Calculated properties

According to r2SCAN, hexagonal Al8PaTh3 (No. 191) has a formation energy of -0.42 eV per atom.